Calculated properties

orthorhombic Ga₈P₆Se₂S (C222₁); DD-RSH-CAM with spin-orbit coupling; computed band gap E_g 2.6 eV
triclinic Li₃BiBrCl₅ (P1); DFT-PBEsol; computed band gap E_g 3.5 eV
monoclinic B₂O₃ (C2); DFT-HSE06; computed band gap E_g 8.2 eV [expt.: B2O3 (phase not stated): band gap 9.0 eV]
sinhalite (MgAlBO₄); r2SCAN+rVV10; computed band gap E_g 7.2 eV
gamma-SnF2 (P41212); rev-vdW-DF2; computed band gap E_g 3.3 eV
monoclinic HoNb₂₁O₅₄ (P2); DFT-HSE06 (remark: 4f levels left out); computed band gap E_g 3.3 eV
cubic Cs₂NaIrF₆ (Fm3̄m); DFT-HSE06; computed band gap E_g 4.5 eV
LiInI (Cmcm); r2SCAN+rVV10; computed band gap E_g 0.0 eV